Calculated properties

compound & space group & method & electronic density of states at the Fermi level N(E$_{F}$) [per eV per atom] \\
\hline
Ag$_{6}$Zn$_{12}$Al & R-3 & r2SCAN & 0.17 \\
Cu$_{15}$Zn$_{4}$Si & P4/mmm & r2SCAN & 0.29 \\
TmRuGe & Pnma & r2SCAN & 0.74 \\
Nb2Cr2C3 & C2/m & r2SCAN & 0.30 \\
Mg$_{2}$HfNbN$_{4}$ & P2/m & r2SCAN & 0.22 \\
RhIr2Ga3 & P4/mmm & r2SCAN & 0.27 \\
La2MnN4 & Pnma & r2SCAN & 0.28 \\
Cu2Sb-type MnFeAs & - & r2SCAN & 0.34 \\
AgIn$_{6}$Sn$_{2}$ & C2/m & r2SCAN & 0.43 \\
La$_{2}$IrAl$_{3}$ & P6$_{3}$/mmc & r2SCAN & 0.58 \\
Ba2MgAg6In & C2/m & r2SCAN & 0.46 \\
Hf$_{8}$Ni$_{21}$ & P-1 & r2SCAN & 0.64 \\
Sr$_{2}$Au$_{3}$Sb & Fmmm & r2SCAN & 0.33 \\
Ni$_{9}$Al$_{2}$As & P4/mmm & r2SCAN & 0.48 \\
Zr$_{2}$Ti$_{4}$Au$_{3}$N$_{3}$ & C2/c & r2SCAN & 0.52 \\
ScMgPt$_{6}$ & P4/mmm & r2SCAN & 0.82 \\
Y$_{6}$PdSe$_{2}$S$_{3}$ & C2/m & r2SCAN & 0.46 \\
Fe$_{2}$HfSn & Fm-3m & r2SCAN & 0.56 \\
TiTa$_{2}$Te$_{4}$Se$_{2}$ & P3m1 & r2SCAN+rVV10 & 0.55 \\
ScZr$_{2}$Pd$_{9}$ & P4/mmm & r2SCAN & 0.11 \\
FeIrPt2 & No. 65 & r2SCAN & 0.77 \\
Sc2HfCu & P4/mmm & r2SCAN & 1.00 \\
U2RhC2 & I4/mmm & r2SCAN & 0.71 \\
V$_{6}$MoMn$_{5}$ & Immm & r2SCAN & 0.48 \\
TiTa$_{2}$Te$_{4}$ & C2/m & r2SCAN & 0.37 \\
Sc4MgC2Te & P-6m2 & r2SCAN & 0.31 \\
MgNiAu$_{2}$O$_{6}$ & C2/c & r2SCAN+U & 0.33 \\
ScTiIrZn & F-43m & r2SCAN & 0.49 \\
Cu$_{5}$Al & C2/m & r2SCAN & 0.28 \\
BiInS$_{2}$ & R-3m & r2SCAN+rVV10 & 0.011 \\
ordered BaAu$_{2}$Sn$_{1.5}$Ge$_{0.5}$ & P-4m2 & r2SCAN & 0.42 \\
Sc2Pd2Ga3Al & Cm & r2SCAN & 0.40 \\